With PBEsol on r2SCAN+rVV10 geometries, we obtain for a zero-bias MIM junction of FE Hf0.5Zr0.5O2(001) (Pca2_1) with Mo(110) on both sides (8 cation planes thick, ordered alloy, bcc Mo strained to fit the film, abrupt single-domain model, polarization counted from cubic fluorite, with Al in place of the metal of the electrode's first plane at its top interface, polarized toward the top interface) (remark: not checked against measurements) a change of the top interface's conduction-band barrier relative to the unmodified interface of -0.83 eV.
Calculations on an orthorhombic (Pca2_1) Hf0.5Zr0.5O2(001) ferroelectric capacitor with Ti-terminated TiN(111) electrodes at zero bias (8 cation planes thick, ordered alloy, rock-salt TiN strained to fit the film, abrupt single-domain model, polarization counted from cubic fluorite, with Al in place of the metal of the electrode's first plane at its top interface, polarized away from the top interface) with RPBE on r2SCAN+rVV10 geometries (remark: not checked against measurements; the film became distorted at an interface; the reference film became distorted at an interface) yield a change of the top interface's conduction-band barrier relative to the unmodified interface of -0.11 eV.
Calculations on a short-circuited TiN(111)/Al0.67Sc0.33N(0001)/TiN(111) capacitor with a wurtzite film and Ti-terminated electrodes (8 cation planes thick, ordered alloy with zigzag chains of the rarer cation, rock-salt TiN strained to fit the film, abrupt single-domain model, with W in place of the metal of the electrode's first plane at its top interface, polarized toward the top interface) with TASK on r2SCAN+rVV10 geometries (remark: not checked against measurements; the electrode is strained by up to 5.6%; an electrode reconstructed) yield a change of the top interface's conduction-band barrier relative to the unmodified interface of -0.30 eV.
With TASK on r2SCAN+rVV10 geometries, we obtain for a zero-bias MIM junction of FE Hf0.5Zr0.5O2(111) (Pca2_1) with Ru(0001) on both sides (6 cation planes thick, ordered alloy, hcp Ru strained to fit the film, abrupt single-domain model, polarization counted from cubic fluorite, with Ta in place of the metal of the electrode's first plane at its top interface, polarized toward the top interface) (remark: not checked against measurements; the film became distorted at an interface) a change of the top interface's conduction-band barrier relative to the unmodified interface of -0.91 eV.